C14H8BrFe2NO6S2 in P-1 by r2SCAN+rVV10 -> mean atoms-in-molecules (AIM) basin volume for N 10.9 Å³, mean atoms-in-molecules (AIM) basin volume for H 5.9 Å³, mean atoms-in-molecules (AIM) basin volume for Fe 9.5 Å³, mean atoms-in-molecules (AIM) basin volume for C 10.0 Å³, mean atoms-in-molecules (AIM) basin volume for O 19.7 Å³, mean atoms-in-molecules (AIM) basin volume for S 23.5 Å³
La2MgIr4Ga3 in P-4m2 by r2SCAN -> mean atoms-in-molecules (AIM) basin volume for La 20.8 Å³, mean atoms-in-molecules (AIM) basin volume for Mg 5.8 Å³, mean atoms-in-molecules (AIM) basin volume for Ir 25.6 Å³, mean atoms-in-molecules (AIM) basin volume for Ga 14.0 Å³
La3Ni2Rh2As4 in P-3m1 by r2SCAN -> mean atoms-in-molecules (AIM) basin volume for La 21.5 Å³, mean atoms-in-molecules (AIM) basin volume for Ni 16.3 Å³, mean atoms-in-molecules (AIM) basin volume for Rh 20.0 Å³, mean atoms-in-molecules (AIM) basin volume for As 21.9 Å³
AgMgBr3 in P-31m by r2SCAN+rVV10 -> mean atoms-in-molecules (AIM) basin volume for Ag 21.9 Å³, mean atoms-in-molecules (AIM) basin volume for Mg 6.0 Å³, mean atoms-in-molecules (AIM) basin volume for Br 34.6 Å³
BiSn4Te7 in P-3m1 by r2SCAN+rVV10 -> mean atoms-in-molecules (AIM) basin volume for Bi 26.8 Å³, mean atoms-in-molecules (AIM) basin volume for Sn 24.3 Å³, mean atoms-in-molecules (AIM) basin volume for Te 37.9 Å³
PaSnBr6 in C2/m by r2SCAN+rVV10 -> mean atoms-in-molecules (AIM) basin volume for Pa 20.8 Å³, mean atoms-in-molecules (AIM) basin volume for Sn 23.2 Å³, mean atoms-in-molecules (AIM) basin volume for Br 39.5 Å³
Ca3MgAg8 in R3m by r2SCAN -> mean atoms-in-molecules (AIM) basin volume for Ca 15.1 Å³, mean atoms-in-molecules (AIM) basin volume for Mg 11.0 Å³, mean atoms-in-molecules (AIM) basin volume for Ag 24.9 Å³
Li2YCl5 in Cmcm by r2SCAN+rVV10 -> mean atoms-in-molecules (AIM) basin volume for Li 3.8 Å³, mean atoms-in-molecules (AIM) basin volume for Y 14.2 Å³, mean atoms-in-molecules (AIM) basin volume for Cl 33.6 Å³
Sc4MgCu in P4/mmm by r2SCAN -> mean atoms-in-molecules (AIM) basin volume for Sc 18.0 Å³, mean atoms-in-molecules (AIM) basin volume for Mg 27.9 Å³, mean atoms-in-molecules (AIM) basin volume for Cu 25.5 Å³
Ca2In3Sn3 in Pmmm by r2SCAN -> mean atoms-in-molecules (AIM) basin volume for Ca 14.4 Å³, mean atoms-in-molecules (AIM) basin volume for In 28.2 Å³, mean atoms-in-molecules (AIM) basin volume for Sn 32.0 Å³
V4Rh5Pt4 in I4/m by r2SCAN -> mean atoms-in-molecules (AIM) basin volume for V 9.1 Å³, mean atoms-in-molecules (AIM) basin volume for Rh 15.2 Å³, mean atoms-in-molecules (AIM) basin volume for Pt 17.4 Å³
Co7Ru in Fm-3m by r2SCAN -> mean atoms-in-molecules (AIM) basin volume for Co 11.0 Å³, mean atoms-in-molecules (AIM) basin volume for Ru 14.7 Å³
Zr2Pd3Ag in P4mm by r2SCAN -> mean atoms-in-molecules (AIM) basin volume for Zr 13.4 Å³, mean atoms-in-molecules (AIM) basin volume for Pd 19.8 Å³, mean atoms-in-molecules (AIM) basin volume for Ag 19.3 Å³
C18H16N2O4 in P-1 by r2SCAN+rVV10 -> mean atoms-in-molecules (AIM) basin volume for C 9.9 Å³, mean atoms-in-molecules (AIM) basin volume for H 5.5 Å³, mean atoms-in-molecules (AIM) basin volume for O 17.6 Å³, mean atoms-in-molecules (AIM) basin volume for N 14.3 Å³
IrSiS in P2_1 by r2SCAN -> mean atoms-in-molecules (AIM) basin volume for Ir 19.6 Å³, mean atoms-in-molecules (AIM) basin volume for Si 10.2 Å³, mean atoms-in-molecules (AIM) basin volume for S 17.5 Å³
SrIrGa2 in Pmmn by r2SCAN -> mean atoms-in-molecules (AIM) basin volume for Sr 20.3 Å³, mean atoms-in-molecules (AIM) basin volume for Ir 29.9 Å³, mean atoms-in-molecules (AIM) basin volume for Ga 18.3 Å³